Simulation summary

| Crystal | Space group | Theory | Remark | Result |
|---|---|---|---|---|
| orthorhombic GeSiTe | Cmcm | r²SCAN+D4 | - | bulk modulus 34 GPa |
| Cs2Ba4Sc20Hf2Ge6N17 | I4/mmm | r²SCAN | the magnetic order is undecided | magnetic moment 0.02 μ_B/atom |
| trigonal hafnium telluride (Hf2Te3) | P3m1 | r²SCAN+D4 | - | enthalpy of formation -0.82 eV/atom |
| monoclinic lead aluminum oxide (PbAl4O8) | C2/m | r²SCAN | - | density 5.19 g/cc; energy relative to competing phases 69 meV per atom; cohesive energy 5.77 eV/atom |